Calculated properties

Compound, Space group, Case, Method, Remark, RPBE dissociative adsorption energy of CH4 (adjacent fragments) [eV]
Ca2Ga2O5, Ima2, (010) surface, RPBE, "on (010), C next to Ga, H to O", -0.23
TiRh8, I4/mmm, (301) surface, RPBE, "on (301), C next to Rh and Ti, H to Rh", 0.25
orthorhombic Ni2Ir, Cmcm, (131) surface plane, RPBE, "on (131), C next to Ir, H to Ir and Ni", 0.32
chalcopyrite MgSiAs2, I-42d, (110) surface plane, RPBE, "on (110), C next to Si, H to As", 0.08
cubic MgNi, Pm-3m, (110) surface plane, RPBE, "on (110), C next to Mg and Ni, H to Ni", 0.38
tetragonal YIr4B4, P4_2/nmc, (001) surface plane, RPBE, "on (001), nearest to Ir and Y", 0.35
hexagonal AcMg6Zn4, P-6m2, (10-10) surface plane, RPBE, "on the Ac side of (10−10), C next to Ac, H to Ac and Mg", 0.25
chalcopyrite AgGaS2, I-42d, (110) surface plane, RPBE, "on (110), C next to Ga, H to S", 0.50